Computed values

monoclinic GeSi2N4 (Pm), Al-on-Ge substitution (site 2 of 2), substituted fraction x = 1/4; DFT (PBE) (remark: doubtful: the moment doesn't fit the electron count, so bands are partly filled on this k-mesh); net magnetic moment of the simulation cell (spin only): 0.661 μB; largest on-site spin moment: 0.190 μB
trigonal ordered Si0.5Ge0.25Sn0.25 (P3m1); DFT (PBE); density of states N(E) averaged over approximately EF ± 0.4 eV: 0.067 states/eV per atom
Ca2NH (P-3m1), (10-10) surface, 6.0 Å film; HSE06@PBE; VBM depth below vacuum: 4.3 eV
orthorhombic Y2PF3 (Cmmm), C-on-P substitution, substituted fraction x = 1/4; vdW-DF-C09; calculated widest DOS gap near the Fermi level EF: 0.692 eV; calculated E_gap (HOMO-LUMO): 0.692 eV